r2SCAN meta-GGA gives the Co-Mn-Al-Ga compound Co8Mn3AlGa4 [Pm-3m] an E_form of -0.27 eV atom⁻¹.
PET-OMat-S+D3(BJ) (machine-learned potential) predicts that Ga5Al3Se5S3 [P3m1] has a B_0 of 32 GPa.
HSE06 hybrid DFT predicts that ordered Cd0.8Hg0.2O (001) [I4/m] (9.4 Å thin film) (remark: doubtful) has an electron affinity of 4.91 eV.
MS2 gives Cu4Si2Se5S [Cm] (remark: doubtful: it includes the strain energy of another functional's geometry) a mixing energy relative to Cu2SiS3 and Cu2SiSe3 in the Cmc21 structure of 8.310 meV atom⁻¹.
r2SCAN+rVV10 predicts that Ti substituting for Ni in CuAl2-type Ta2Ni [I4/mcm] (1 in 8) has a DOS within ~0.4 eV of E_F of 0.864 states/eV per atom.
HSE06 hybrid DFT predicts that WAs2 (tungsten diarsenide) [Cmc21] (remark: doubtful: it includes the strain energy of another functional's geometry) has an E_form of -0.08 eV atom⁻¹.
HSE06 hybrid DFT gives the (010) face of Sr-Mg-Ag-Al compound SrMgAgAl2 [Imm2] (4.5 Å thin film) a calculated E_gap of 0.00 eV.
HSE06 hybrid DFT gives Cl_{Br} in a sheet of ZrS2Br2 (Cl doping level: 3.57%) (remark: doubtful: the result may have an error that comes from the set-up or the analysis) an electron affinity of 4.31 eV.
r2SCAN meta-GGA gives AlGaTe5 (aluminum gallium telluride) [I-4] a hole conductivity effective mass (directional harmonic mean) of 0.455 m₀, a shear modulus (VRH average) of 17.85 GPa, a Young's modulus (Voigt–Reuss–Hill average) of 40.53 GPa, a mixing energy relative to Ga2Te5 and Al2Te5 in the I4/m structure of 1.296 meV atom⁻¹, a ν_H of 0.135 and a longitudinal sound speed in the polycrystalline material of 2.829 km s⁻¹.
r2SCAN meta-GGA predicts that Bi_{Sn} in Sr2Ni4SnAs3 (strontium nickel tin arsenide) [P-4m2] (1 of 4 replaced) has an a-axis lattice constant of 4.262 angstrom, a lattice parameter c of 9.946 angstrom, an average bond length at the dopant site (4 nearest neighbors) of 2.571 angstrom and a relative change in volume per atom of 0.785 %.
N12-SX gives SrCuSeF (100) [P4/nmm] (8.0 Å thin film) an electron affinity of 2.01 eV.
optB86b-vdW gives neutral V_{Pt} in Sc-Hf-Pt-Pd compound ScHfPtPd [F-43m] (32-atom host supercell) a DOS within ~0.4 eV of E_F of 0.890 states/eV per atom.
r2SCAN meta-GGA gives the (110) face of Rh-Sn compound RhSn4 [I41/acd] (8.9 Å thin film) a surface energy of 0.68 J/m².
HISS predicts that Pt_{Au} (9-fold site) in BaAu3Si (barium gold silicide) [I4mm] (1 of 15 replaced) has a DOS within ~0.4 eV of E_F of 0.329 states/eV per atom.
r2SCAN meta-GGA gives neutral V_{Sc} (site 2 of 2) in Y2Sc4InN7 (yttrium scandium indium nitride) [R-3m] (42-atom host supercell, chemical potentials taken from the elemental phases) a defect formation enthalpy ΔH_f of 10.15 eV.
PET-OMat-S (machine-learned potential) gives Mn2Pd3Au6 [C2/m] a shear modulus (VRH average) of 39.17 GPa, a Young's modulus (Voigt–Reuss–Hill average) of 106.9 GPa, a ν_H of 0.365, a longitudinal sound speed in the polycrystalline material of 3.542 km s⁻¹, a transverse elastic wave velocity in the polycrystal of 1.635 km s⁻¹ and a Debye characteristic temperature from elastic data of 215.0 K.